Simulation summary

oxygen-vacancy–nitrogen complex near the interface of an amorphous HfO2 film on amorphous InGaZn4O7, 2.7 angstroms inside the InGaZn4O7 (amorphous) from interface 1
functional: HSE06
remark: one site in one model; the glass itself may hold the carrier; this method missed its lab check
defect level (0/-1) above E_V of a-InGaZn4O7: 1.95 eV

oxygen-vacancy–nitrogen complex near the interface of an amorphous Al2O3 film on amorphous InGaZn4O7, 0.4 angstroms inside the Al2O3 (amorphous) from interface 2
functional: HISS
remark: one site in one model; a metastable level in HSE06; the same calculation in HSE06 missed its lab check
defect level (+1/0) above E_V of a-InGaZn4O7: 1.91 eV
defect level (0/-1) above E_V of a-InGaZn4O7: 2.17 eV